Relaxed structures from a DFT study of a neutral S atom on Ge's site in Cl-covered Ge(001)-2×1

They can include metastable forms and reference structures, such as a clean host or a free molecule. Learned potentials proposed many of the starting structures, and made any amorphous part.

A slab (Cl8Ge111H16S), relaxed in r2SCAN+rVV10 with the first 32 atoms held:
136
Lattice="11.3144 0 0 0 11.3144 0 0 0 35" pbc="T T F"
H 3.415 0.586 6
H 9.072 0.586 6
H 5.071 2.242 6
H 10.728 2.242 6
H 0.586 3.415 6
H 6.244 3.415 6
H 2.242 5.071 6
H 7.899 5.071 6
H 3.415 6.244 6
H 9.072 6.244 6
H 5.071 7.899 6
H 10.728 7.899 6
H 0.586 9.072 6
H 6.244 9.072 6
H 2.242 10.728 6
H 7.899 10.728 6
Ge 4.243 1.414 7
Ge 9.9 1.414 7
Ge 1.414 4.243 7
Ge 7.072 4.243 7
Ge 4.243 7.072 7
Ge 9.9 7.072 7
Ge 1.414 9.9 7
Ge 7.072 9.9 7
Ge 0 0 8.414
Ge 5.657 0 8.414
Ge 2.829 2.829 8.414
Ge 8.486 2.829 8.414
Ge 0 5.657 8.414
Ge 5.657 5.657 8.414
Ge 2.829 8.486 8.414
Ge 8.486 8.486 8.414
Ge 1.416 1.414 9.818
Ge 7.072 1.414 9.826
Ge 4.239 4.247 9.822
Ge 9.901 4.242 9.819
Ge 1.414 7.071 9.824
Ge 7.072 7.07 9.818
Ge 4.244 9.899 9.819
Ge 9.9 9.9 9.823
Ge 2.831 0 11.227
Ge 0.002 2.826 11.227
Ge 5.653 2.833 11.231
Ge 2.827 5.659 11.242
Ge 8.485 5.655 11.227
Ge 0 8.486 11.235
Ge 5.66 8.484 11.227
Ge 8.488 11.313 11.239
Ge 4.24 1.416 12.64
Ge 9.909 1.415 12.647
Ge 1.408 4.237 12.648
Ge 7.07 4.246 12.64
Ge 4.249 7.078 12.648
Ge 9.895 7.067 12.641
Ge 1.418 9.905 12.641
Ge 7.071 9.891 12.647
Ge 5.658 0.002 14.047
Ge 8.484 2.828 14.047
Ge 0.01 0 14.063
Ge 2.819 2.819 14.06
Ge 11.299 5.649 14.056
Ge 5.667 5.667 14.06
Ge 2.836 8.501 14.056
Ge 8.486 8.476 14.063
Ge 4.251 4.235 15.447
Ge 1.41 7.076 15.439
Ge 1.41 1.414 15.498
Ge 7.094 1.392 15.457
Ge 9.871 4.243 15.478
Ge 7.072 7.076 15.498
Ge 4.242 9.929 15.478
Ge 9.908 9.892 15.463
Ge 5.673 2.812 16.84
Ge 2.828 5.658 16.831
Ge 2.83 0.009 16.93
Ge 11.266 2.813 16.891
Ge 8.477 5.656 16.93
Ge 0.008 8.477 16.869
Ge 5.673 8.534 16.891
Ge 8.505 11.296 16.889
Ge 1.371 4.284 18.226
Ge 4.202 7.114 18.227
Ge 4.324 1.414 18.31
Ge 9.882 1.383 18.343
Ge 7.072 4.162 18.31
Ge 9.925 7.084 18.312
Ge 1.402 9.876 18.312
Ge 7.103 9.919 18.343
Ge 2.78 2.841 19.57
Ge 5.644 5.706 19.57
Ge 0.023 5.665 19.723
Ge 2.821 8.463 19.723
Ge 8.517 8.475 19.749
Ge 0.01 11.283 19.748
Ge 5.738 0.044 19.79
Ge 8.442 2.748 19.79
S 4.028 4.457 20.778
Ge 1.504 1.389 21.105
Ge 9.927 4.197 21.062
Ge 7.097 6.981 21.105
Ge 4.289 9.874 21.062
Ge 1.435 7.052 21.189
Ge 9.917 9.883 21.255
Ge 7.028 1.458 21.371
Ge 0.036 2.777 22.441
Ge 5.709 8.45 22.441
Ge 8.511 5.541 22.503
Ge 2.945 11.29 22.502
Ge 2.869 5.617 22.601
Ge 0.038 8.448 22.666
Ge 8.5 11.3 22.716
Ge 5.583 2.905 22.826
Ge 1.505 4.04 23.942
Ge 4.446 6.981 23.943
Ge 10.044 1.414 24.021
Ge 9.925 6.925 23.968
Ge 7.072 9.756 24.02
Ge 1.561 9.876 23.968
Ge 4.358 1.212 24.123
Ge 7.275 4.128 24.125
Ge 0.606 0.42 25.24
Ge 11.004 5.105 25.224
Ge 8.066 7.88 25.24
Ge 3.381 8.797 25.224
Ge 2.419 2.162 25.262
Ge 9.235 3.322 25.341
Ge 6.325 6.067 25.263
Ge 5.165 10.567 25.339
Cl 0.22 5.727 27.212
Cl 2.761 8.268 27.212
Cl 0.06 11.2 27.25
Cl 2.802 2.796 27.283
Cl 5.691 5.684 27.284
Cl 8.6 8.426 27.25
Cl 8.811 2.809 27.386
Cl 5.678 10.993 27.385

A slab (Cl8Ge111H16S), relaxed in r2SCAN+rVV10 with the first 32 atoms held:
136
Lattice="11.3144 0 0 0 11.3144 0 0 0 35" pbc="T T F"
H 3.415 0.586 6
H 9.072 0.586 6
H 5.071 2.242 6
H 10.728 2.242 6
H 0.586 3.415 6
H 6.244 3.415 6
H 2.242 5.071 6
H 7.899 5.071 6
H 3.415 6.244 6
H 9.072 6.244 6
H 5.071 7.899 6
H 10.728 7.899 6
H 0.586 9.072 6
H 6.244 9.072 6
H 2.242 10.728 6
H 7.899 10.728 6
Ge 4.243 1.414 7
Ge 9.9 1.414 7
Ge 1.414 4.243 7
Ge 7.072 4.243 7
Ge 4.243 7.072 7
Ge 9.9 7.072 7
Ge 1.414 9.9 7
Ge 7.072 9.9 7
Ge 0 0 8.414
Ge 5.657 0 8.414
Ge 2.829 2.829 8.414
Ge 8.486 2.829 8.414
Ge 0 5.657 8.414
Ge 5.657 5.657 8.414
Ge 2.829 8.486 8.414
Ge 8.486 8.486 8.414
Ge 1.414 1.414 9.817
Ge 7.071 1.414 9.825
Ge 4.243 4.243 9.825
Ge 9.901 4.242 9.818
Ge 1.414 7.072 9.825
Ge 7.072 7.071 9.815
Ge 4.242 9.901 9.818
Ge 9.9 9.9 9.825
Ge 2.828 0.001 11.227
Ge 8.486 0.001 11.239
Ge 0.001 2.828 11.227
Ge 5.657 2.827 11.239
Ge 2.827 5.657 11.239
Ge 8.486 5.657 11.224
Ge 0.001 8.486 11.239
Ge 5.657 8.486 11.224
Ge 4.238 1.408 12.647
Ge 9.905 1.421 12.647
Ge 1.408 4.238 12.647
Ge 7.079 4.246 12.643
Ge 4.247 7.079 12.643
Ge 9.897 7.064 12.643
Ge 1.421 9.905 12.647
Ge 7.064 9.897 12.643
Ge 0.005 0.005 14.059
Ge 2.823 2.824 14.059
Ge 8.492 2.835 14.061
Ge 5.664 5.664 14.053
Ge 11.308 5.651 14.061
Ge 2.836 8.492 14.061
Ge 8.48 8.48 14.053
Ge 5.651 11.307 14.061
Ge 1.415 1.414 15.491
Ge 7.071 1.414 15.455
Ge 4.246 4.247 15.451
Ge 9.9 4.244 15.495
Ge 1.415 7.072 15.454
Ge 7.072 7.071 15.485
Ge 4.244 9.899 15.496
Ge 9.896 9.897 15.451
Ge 2.828 0.001 16.915
Ge 0.001 2.828 16.915
Ge 5.658 2.838 16.858
Ge 2.839 5.659 16.859
Ge 8.48 5.663 16.915
Ge 5.663 8.48 16.916
Ge 11.305 8.485 16.858
Ge 8.484 11.304 16.859
Ge 4.264 1.446 18.294
Ge 9.88 1.383 18.294
Ge 7.055 4.226 18.31
Ge 1.446 4.263 18.294
Ge 4.227 7.055 18.312
Ge 9.917 7.088 18.31
Ge 1.383 9.88 18.294
Ge 7.088 9.916 18.312
Ge 5.686 0.043 19.706
Ge 8.456 2.785 19.705
Ge 2.856 2.856 19.711
Ge 5.568 5.565 19.717
Ge 0.044 5.687 19.705
Ge 2.786 8.457 19.706
Ge 8.578 8.575 19.717
Ge 11.287 11.287 19.711
Ge 1.413 1.415 21.036
Ge 9.921 4.222 21.003
S 7.072 7.071 21.044
Ge 4.219 9.924 21.006
Ge 7.071 1.415 21.214
Ge 4.218 4.22 21.243
Ge 1.413 7.072 21.214
Ge 9.923 9.925 21.243
Ge 2.826 0.002 22.423
Ge 11.313 2.83 22.42
Ge 8.535 5.608 22.401
Ge 5.602 8.541 22.408
Ge 8.487 0.016 22.671
Ge 5.653 2.813 22.671
Ge 2.812 5.656 22.671
Ge 0.015 8.49 22.671
Ge 7.13 4.312 23.947
Ge 9.83 7.013 23.946
Ge 4.177 1.34 23.98
Ge 9.964 1.492 23.976
Ge 1.337 4.179 23.976
Ge 4.307 7.134 23.951
Ge 7.009 9.836 23.951
Ge 1.488 9.966 23.98
Ge 0.522 0.526 25.226
Ge 2.302 2.307 25.227
Ge 9.001 3.366 25.222
Ge 10.777 5.141 25.222
Ge 6.182 6.185 25.2
Ge 7.957 7.961 25.2
Ge 3.362 9.005 25.228
Ge 5.138 10.781 25.228
Cl 11.309 0.005 27.246
Cl 2.824 2.833 27.246
Cl 8.439 2.845 27.236
Cl 5.645 5.645 27.21
Cl 11.298 5.704 27.235
Cl 2.847 8.452 27.246
Cl 8.498 8.498 27.209
Cl 5.69 11.296 27.247

A slab (Cl8Ge111H16S), relaxed in r2SCAN+rVV10 with the first 32 atoms held:
136
Lattice="11.3144 0 0 0 11.3144 0 0 0 35" pbc="T T F"
H 3.415 0.586 6
H 9.072 0.586 6
H 5.071 2.242 6
H 10.728 2.242 6
H 0.586 3.415 6
H 6.244 3.415 6
H 2.242 5.071 6
H 7.899 5.071 6
H 3.415 6.244 6
H 9.072 6.244 6
H 5.071 7.899 6
H 10.728 7.899 6
H 0.586 9.072 6
H 6.244 9.072 6
H 2.242 10.728 6
H 7.899 10.728 6
Ge 4.243 1.414 7
Ge 9.9 1.414 7
Ge 1.414 4.243 7
Ge 7.072 4.243 7
Ge 4.243 7.072 7
Ge 9.9 7.072 7
Ge 1.414 9.9 7
Ge 7.072 9.9 7
Ge 0 0 8.414
Ge 5.657 0 8.414
Ge 2.829 2.829 8.414
Ge 8.486 2.829 8.414
Ge 0 5.657 8.414
Ge 5.657 5.657 8.414
Ge 2.829 8.486 8.414
Ge 8.486 8.486 8.414
Ge 1.413 1.414 9.821
Ge 7.071 1.416 9.822
Ge 4.245 4.243 9.822
Ge 9.902 4.24 9.82
Ge 1.415 7.071 9.825
Ge 7.068 7.073 9.82
Ge 4.242 9.9 9.821
Ge 9.899 9.901 9.824
Ge 8.483 0.004 11.234
Ge 0.003 2.828 11.232
Ge 5.651 2.823 11.239
Ge 2.833 5.655 11.234
Ge 8.482 5.655 11.225
Ge 5.656 8.489 11.232
Ge 11.31 8.482 11.237
Ge 2.825 11.312 11.232
Ge 9.902 1.416 12.647
Ge 1.422 4.237 12.643
Ge 7.07 4.243 12.643
Ge 4.243 7.075 12.648
Ge 9.89 7.063 12.645
Ge 1.412 9.899 12.648
Ge 7.064 9.908 12.643
Ge 4.235 1.407 12.653
Ge 11.309 5.644 14.046
Ge 8.471 8.479 14.048
Ge -0.001 0.001 14.064
Ge 2.824 2.815 14.072
Ge 8.488 2.836 14.058
Ge 5.663 5.661 14.058
Ge 2.828 8.487 14.064
Ge 5.643 11.31 14.072
Ge 1.409 1.405 15.5
Ge 7.08 1.413 15.467
Ge 9.906 4.238 15.48
Ge 4.241 4.253 15.468
Ge 1.399 7.064 15.451
Ge 7.066 7.075 15.484
Ge 4.233 9.895 15.5
Ge 9.891 9.885 15.451
Ge 5.597 2.768 16.861
Ge 11.296 2.814 16.916
Ge 2.797 5.642 16.863
Ge 8.521 5.69 16.871
Ge 5.641 8.468 16.918
Ge 11.301 8.474 16.858
Ge 2.814 11.301 16.926
Ge 8.469 11.284 16.862
Ge 4.236 1.409 18.34
Ge 9.859 1.363 18.295
Ge 1.41 4.244 18.308
S 7.001 4.171 18.335
Ge 4.19 7.032 18.297
Ge 9.914 7.087 18.309
Ge 1.373 9.862 18.309
Ge 7.07 9.898 18.308
Ge 2.812 2.831 19.732
Ge 0.001 5.662 19.721
Ge 2.763 8.421 19.727
Ge 8.487 8.488 19.721
Ge 5.656 11.301 19.732
Ge 11.246 11.251 19.727
Ge 8.449 2.699 19.765
Ge 5.523 5.622 19.769
Ge 9.855 4.224 21.04
Ge 7.048 7.029 21.042
Ge 1.37 1.381 21.052
Ge 4.206 9.859 21.052
Ge 7.02 1.363 21.248
Ge 1.381 7.037 21.232
Ge 9.861 9.869 21.232
Ge 4.187 4.196 21.25
Ge 11.265 2.798 22.426
Ge 8.441 5.616 22.44
Ge 5.623 8.441 22.427
Ge 2.788 11.277 22.429
Ge 5.614 2.79 22.692
Ge 2.78 5.622 22.694
Ge 11.271 8.446 22.68
Ge 8.447 11.271 22.692
Ge 4.132 1.307 23.989
Ge 9.924 1.447 23.98
Ge 1.297 4.143 23.995
Ge 7.092 4.267 23.993
Ge 9.791 6.966 23.99
Ge 4.272 7.099 23.98
Ge 6.967 9.79 23.995
Ge 1.437 9.926 23.978
Ge 0.481 0.485 25.232
Ge 2.258 2.266 25.24
Ge 8.961 3.308 25.248
Ge 6.134 6.138 25.247
Ge 7.917 7.915 25.25
Ge 3.31 8.971 25.232
Ge 5.09 10.749 25.242
Ge 10.738 5.091 25.252
Cl 2.776 8.429 27.244
Cl 11.255 11.266 27.244
Cl 2.778 2.783 27.262
Cl 8.423 2.764 27.258
Cl 5.593 5.6 27.258
Cl 11.253 5.619 27.272
Cl 8.446 8.431 27.27
Cl 5.606 11.269 27.264

A slab (Cl8Ge111H16S), relaxed in r2SCAN+rVV10 with the first 32 atoms held:
136
Lattice="11.3144 0 0 0 11.3144 0 0 0 35" pbc="T T F"
H 3.415 0.586 6
H 9.072 0.586 6
H 5.071 2.242 6
H 10.728 2.242 6
H 0.586 3.415 6
H 6.244 3.415 6
H 2.242 5.071 6
H 7.899 5.071 6
H 3.415 6.244 6
H 9.072 6.244 6
H 5.071 7.899 6
H 10.728 7.899 6
H 0.586 9.072 6
H 6.244 9.072 6
H 2.242 10.728 6
H 7.899 10.728 6
Ge 4.243 1.414 7
Ge 9.9 1.414 7
Ge 1.414 4.243 7
Ge 7.072 4.243 7
Ge 4.243 7.072 7
Ge 9.9 7.072 7
Ge 1.414 9.9 7
Ge 7.072 9.9 7
Ge 0 0 8.414
Ge 5.657 0 8.414
Ge 2.829 2.829 8.414
Ge 8.486 2.829 8.414
Ge 0 5.657 8.414
Ge 5.657 5.657 8.414
Ge 2.829 8.486 8.414
Ge 8.486 8.486 8.414
Ge 1.415 1.415 9.821
Ge 7.076 1.411 9.823
Ge 4.245 4.244 9.822
Ge 9.896 4.245 9.822
Ge 1.411 7.076 9.823
Ge 7.07 7.071 9.819
Ge 4.245 9.895 9.823
Ge 9.901 9.901 9.828
Ge 8.491 0.005 11.244
Ge 5.649 2.819 11.231
Ge 11.311 2.83 11.228
Ge 2.819 5.649 11.231
Ge 8.485 5.669 11.237
Ge 0.005 8.491 11.244
Ge 5.668 8.485 11.237
Ge 2.83 11.311 11.228
Ge 4.243 1.403 12.646
Ge 1.402 4.243 12.646
Ge 7.116 4.189 12.617
Ge 4.188 7.116 12.617
Ge 9.909 1.425 12.651
Ge 9.902 7.075 12.656
Ge 1.425 9.909 12.65
Ge 7.074 9.902 12.656
Ge 2.825 2.825 14.043
S 5.659 5.659 14.05
Ge 0.022 0.022 14.068
Ge 5.661 0.002 14.068
Ge 8.511 2.839 14.083
Ge 0.002 5.662 14.068
Ge 2.839 8.511 14.083
Ge 8.498 8.498 14.069
Ge 1.431 1.431 15.505
Ge 7.087 1.417 15.463
Ge 4.213 4.214 15.475
Ge 9.917 4.259 15.51
Ge 1.417 7.088 15.463
Ge 4.259 9.917 15.509
Ge 9.917 9.917 15.463
Ge 7.136 7.136 15.56
Ge 2.847 0.023 16.929
Ge 8.507 0.013 16.871
Ge 0.023 2.848 16.93
Ge 5.694 2.852 16.862
Ge 2.852 5.694 16.862
Ge 8.514 5.672 16.945
Ge 0.013 8.507 16.871
Ge 5.672 8.515 16.945
Ge 9.897 1.412 18.313
Ge 4.286 1.466 18.308
Ge 7.07 4.244 18.323
Ge 1.465 4.287 18.308
Ge 4.243 7.07 18.323
Ge 9.949 7.115 18.323
Ge 1.412 9.897 18.313
Ge 7.115 9.95 18.323
Ge 5.714 0.067 19.735
Ge 8.48 2.819 19.733
Ge 2.884 2.884 19.726
Ge 5.646 5.647 19.737
Ge 0.067 5.715 19.735
Ge 2.819 8.48 19.733
Ge 8.538 8.538 19.729
Ge 11.305 11.305 19.728
Ge 1.438 1.438 21.047
Ge 9.928 4.268 21.048
Ge 4.268 9.928 21.048
Ge 7.095 7.095 21.053
Ge 7.095 1.445 21.242
Ge 4.264 4.264 21.238
Ge 1.444 7.095 21.242
Ge 9.922 9.922 21.234
Ge 2.852 0.025 22.43
Ge 0.025 2.852 22.43
Ge 8.511 5.681 22.431
Ge 5.68 8.512 22.431
Ge 8.512 0.027 22.685
Ge 5.683 2.858 22.693
Ge 2.858 5.683 22.693
Ge 0.027 8.512 22.685
Ge 4.199 1.373 23.985
Ge 9.994 1.505 23.986
Ge 1.373 4.199 23.984
Ge 7.163 4.341 23.991
Ge 9.859 7.031 23.982
Ge 4.341 7.163 23.992
Ge 7.031 9.859 23.982
Ge 1.505 9.995 23.986
Ge 0.551 0.551 25.244
Ge 2.329 2.329 25.242
Ge 9.036 3.379 25.238
Ge 10.816 5.159 25.237
Ge 6.216 6.216 25.249
Ge 7.993 7.993 25.242
Ge 3.379 9.037 25.239
Ge 5.158 10.816 25.237
Cl 0.024 0.024 27.261
Cl 5.687 0.031 27.253
Cl 8.514 2.85 27.256
Cl 2.862 2.862 27.256
Cl 0.031 5.688 27.253
Cl 5.685 5.685 27.264
Cl 2.85 8.515 27.257
Cl 8.531 8.531 27.253

A slab (Cl7Ge111H16S), relaxed in r2SCAN+rVV10 with the first 32 atoms held:
135
Lattice="11.3144 0 0 0 11.3144 0 0 0 35" pbc="T T F"
H 3.415 0.586 6
H 9.072 0.586 6
H 5.071 2.242 6
H 10.728 2.242 6
H 0.586 3.415 6
H 6.244 3.415 6
H 2.242 5.071 6
H 7.899 5.071 6
H 3.415 6.244 6
H 9.072 6.244 6
H 5.071 7.899 6
H 10.728 7.899 6
H 0.586 9.072 6
H 6.244 9.072 6
H 2.242 10.728 6
H 7.899 10.728 6
Ge 4.243 1.414 7
Ge 9.9 1.414 7
Ge 1.414 4.243 7
Ge 7.072 4.243 7
Ge 4.243 7.072 7
Ge 9.9 7.072 7
Ge 1.414 9.9 7
Ge 7.072 9.9 7
Ge 0 0 8.414
Ge 5.657 0 8.414
Ge 2.829 2.829 8.414
Ge 8.486 2.829 8.414
Ge 0 5.657 8.414
Ge 5.657 5.657 8.414
Ge 2.829 8.486 8.414
Ge 8.486 8.486 8.414
Ge 1.414 1.414 9.82
Ge 7.072 1.414 9.823
Ge 4.243 4.243 9.824
Ge 9.901 4.243 9.819
Ge 1.414 7.071 9.823
Ge 7.072 7.071 9.819
Ge 4.243 9.9 9.819
Ge 9.9 9.9 9.824
Ge 2.829 0 11.229
Ge 8.486 0 11.237
Ge 0 2.829 11.229
Ge 5.658 2.829 11.237
Ge 2.829 5.658 11.237
Ge 8.487 5.657 11.228
Ge 0.001 8.485 11.237
Ge 5.657 8.486 11.227
Ge 4.24 1.411 12.645
Ge 9.904 1.418 12.645
Ge 1.411 4.24 12.646
Ge 7.077 4.247 12.644
Ge 4.247 7.076 12.644
Ge 9.897 7.067 12.645
Ge 1.418 9.903 12.645
Ge 7.068 9.897 12.645
Ge 0.008 0.007 14.056
Ge 2.823 2.823 14.058
Ge 8.493 2.836 14.058
Ge 5.668 5.668 14.054
Ge 11.308 5.65 14.059
Ge 2.837 8.493 14.058
Ge 8.479 8.478 14.056
Ge 5.651 11.308 14.059
Ge 4.247 4.247 15.447
Ge 9.9 9.9 15.449
Ge 1.415 1.414 15.491
Ge 7.072 1.416 15.452
Ge 9.901 4.242 15.493
Ge 1.416 7.072 15.453
Ge 7.073 7.073 15.494
Ge 4.243 9.9 15.493
Ge 2.83 0.001 16.914
Ge 8.486 0 16.855
Ge 0.001 2.829 16.914
Ge 5.657 2.832 16.856
Ge 2.833 5.657 16.857
Ge 8.491 5.659 16.916
Ge 0 8.486 16.856
Ge 5.659 8.491 16.916
Ge 4.262 1.44 18.299
Ge 9.881 1.39 18.3
Ge 7.055 4.221 18.301
Ge 1.441 4.262 18.3
Ge 4.221 7.055 18.301
Ge 9.931 7.091 18.305
Ge 1.391 9.881 18.3
Ge 7.091 9.931 18.305
Ge 5.692 0.052 19.718
Ge 2.85 2.85 19.718
Ge 8.459 2.794 19.715
Ge 5.628 5.628 19.709
Ge 0.053 5.691 19.718
Ge 2.794 8.459 19.715
Ge 8.527 8.527 19.703
Ge 11.289 11.289 19.721
Ge 9.925 4.227 21.024
Ge 7.081 7.081 21.016
Ge 4.227 9.925 21.025
Ge 1.411 1.411 21.064
Ge 7.077 1.429 21.246
Ge 4.24 4.239 21.205
Ge 1.43 7.076 21.246
Ge 9.904 9.904 21.222
Ge 11.309 2.825 22.446
Ge 8.512 5.663 22.37
Ge 5.662 8.512 22.371
Ge 2.825 11.309 22.446
Ge 8.498 0.002 22.679
Ge 5.632 2.844 22.682
Ge 2.844 5.632 22.682
Ge 0.002 8.498 22.679
Ge 7.148 4.369 23.932
Ge 4.37 7.146 23.932
Ge 4.168 1.356 24.001
Ge 9.947 1.489 24.012
Ge 1.356 4.167 24
Ge 9.845 6.969 23.957
Ge 6.969 9.844 23.957
Ge 1.49 9.947 24.012
S 6.192 6.19 25.135
Ge 7.923 7.922 25.158
Ge 0.52 0.52 25.263
Ge 2.306 2.305 25.276
Ge 8.987 3.393 25.254
Ge 10.804 5.133 25.255
Ge 3.393 8.986 25.254
Ge 5.134 10.803 25.255
Cl 5.729 0.014 27.256
Cl 2.874 2.875 27.278
Cl 8.429 2.906 27.274
Cl 0.016 5.728 27.255
Cl 8.243 8.244 27.261
Cl 2.906 8.427 27.274
Cl 11.296 11.296 27.281
